Calculated properties

According to HSE, Li2BaSiTe4 in No. 121 has a magnetic moment per atom of 0.0 μB per atom.